First-principles data

formula, case, functional, remark, "parent-crystal energy at the film's strain, referenced to the bulk monoclinic P21/c phase at zero strain [meV per cation]"
a free-standing (011) film of 8 cation layers cut from polar orthorhombic (Pca21) ZrO2, "polar axis c, at -3% biaxial strain, bare", r²SCAN+rVV10, not checked against measurements, 107.6